Computed values

Crystal, Symmetry, Theory, Electron effective mass [m₀]
Na2PaPo3, No. 12, r2SCAN+rVV10, 15.00
CdCl2-type cobalt chloride, -, r2SCAN+U+rVV10, 16.00
CsGaTiO4, Cm, DFT-r2SCAN, 23.00
Na3Sr2YbSb2As, No. 38, r2SCAN+rVV10, 0.26
NaLa(NH2)4, Cc, DFT-r2SCAN, 0.50
Ra3Fe2O6, No. 139, r2SCAN+U, 1.20
Ag2V2O7, No. 12, DFT-r2SCAN, 1.60
Tl2GeAs2S6, No. 147, r2SCAN+rVV10, 0.38
C6H8CdN10O4, C2/c, r2SCAN+rVV10, 25.00
CdPdH2F8, No. 12, r2SCAN+rVV10, 4.20
Gd6CrSi2S14, No. 1, DFT-r2SCAN, 5.40
RbCe2CuS4, No. 63, r2SCAN+rVV10, 0.96
CsOsC3O3Cl3, No. 14, DFT-r2SCAN, 14.00
UH2Br, No. 166, r2SCAN+rVV10, 1.60
CsPbAsBr6, No. 149, r2SCAN+rVV10, 1.00
SrCr3O(PO4)3, No. 11, r2SCAN+U, 3.90
K2MnS2, Ibam, r2SCAN+rVV10, 0.57
C18H18N4O6, No. 1, r2SCAN+rVV10, 7.60
C14H12Co3N2O12, No. 2, r2SCAN+rVV10, 4.30
Rb4Cd3F10, No. 139, DFT-r2SCAN, 0.52
Rb2MoS3, No. 2, r2SCAN+rVV10, 5.10
Ba2BiV3O11, No. 14, DFT-r2SCAN, 5.50
Ti4O5, No. 87, r2SCAN+U, 1.10
Rb2SbBr5, No. 107, r2SCAN+rVV10, 0.88